First-principles data

The Ca-Sn pair (Ca_{Hf}–Sn_{Hf}) in m-HfO2 (charge -1, spin 1/2, about C1 symmetry, nucleus: Hf with 7 O at 2.03 to 2.28 Å, 3.84 Å from the atom with the most spin) was studied in r²SCAN on HSE06 geometries (remark: this charge is never the stable one; the isotropic part lacks core polarization), where its Hf-177 isotropic HFCC equals -5.70 MHz and its axial part (A∥ − A_iso)/2 of the ¹⁷⁷Hf hyperfine tensor equals 1.78 MHz.